{"compound": "Ga1 N1", "space_group": "P6_3mc, #186", "system": "Se substituting for N at an a-type threading edge dislocation (TED), Burgers vector 1/3⟨11-20⟩, line along [0001], glide plane (1-100), core structure: 8 ring, one defect per 10.4 Å of line", "method": "r2SCAN", "shortest interatomic distance to Se at the core in charge state +1 [Å]": 2.39, "Löwdin atomic charge of Se at the dislocation core (defect charge state +1) [e]": 0.04, "distance of the lowest-energy site from the dislocation core centre, charge state +1 [Å]": 2.2, "excess Voronoi volume of its most stable site in the clean dislocation core, for charge state +1 [%]": 10.5}